CsCoCl$_{3}$ (P6$_{3}$/mmc) / r2SCAN meta-GGA / formation energy from the elements: -1.58 eV/atom
CrThTe$_{3}$ (Pnma) / r2SCAN meta-GGA / volumetric mass density: 7.50 g/cm³ / energy above the convex hull of competing phases: -4 meV/atom / cohesion energy: 4.26 eV/atom
K$_{3}$Ni$_{3}$MnO$_{8}$ (C2/m) / r2SCAN+U (remark: the magnetic order is undecided) / highest magnetic moment on any atom: 2.65 μB / μ_0M_s: 0.26 T / min(E$_{non}$-FM) − E$_{FM}$: -17 meV per magnetic atom
PdCr$_{2}$O$_{4}$ (P$\bar{1}$) / r2SCAN meta-GGA / volume: 11.1 Å³/atom
MnO (Pm$\bar{3}$n) / r2SCAN+U / highest magnetic moment on any atom: 4.03 μB / μ_0M_s: 0.00 T / min(E$_{non}$-FM) − E$_{FM}$: -113 meV per magnetic atom; vs lab value: MnO (rock-salt, Fm-3m): ordered moment = 4.7 μB (for Mn)
CuZn$_{2}$AlSe$_{4}$ (I$\bar{4}$2m) / r2SCANh / net magnetization: 0.00 μB per atom
Ta$_{2}$S (P$\bar{3}$m1) / r2SCAN+rVV10 / formation energy from the elements: -0.49 eV/atom
Li$_{3}$Ni$_{3}$OF$_{7}$ (R3m) / r2SCAN+U / formation energy from the elements: -2.48 eV/atom